First-principles data

formula & case & functional & remark & result \\
\hline
a-Al2O3 with an OH site density of 7.2 sites/nm² & reaction O-[C4H12NSi]* + Mo(NtBu)2(NMe2)2 → O-Mo(NtBu)2(NMe2)* + [C4H12NSi]NMe2 (Mo(NtBu)2(NMe2)2 = bis(tert-butylimido)bis(dimethylamido)molybdenum) at a full inhibitor layer of bis(dimethylamino)dimethylsilane (bound by SiMe2(NMe2)2 + H* → SiC4H12N* + C2H7N; 1.8 per nm²), less one molecule per cell,, 1.11 nm² supercell & r²SCAN+rVV10 & not checked against measurements; one patch of a glass that a learned potential made; other bonds change too; the slab has a lower form & ΔE, separated reactants → adsorbed products 0.03 eV; ΔE_rxn (separated reactants → separated products) 0.29 eV \\
5-atom Ta cluster on the bare GaN(10-10) surface & prior to any reaction with the substrate & r²SCAN+rVV10 & this method missed its lab check; a larger cell may hold a lower, longer shape; rests on an intact structure that is metastable against reacting with the surface & energy of the heaped or upright form less the flat-lying form 0.72 eV \\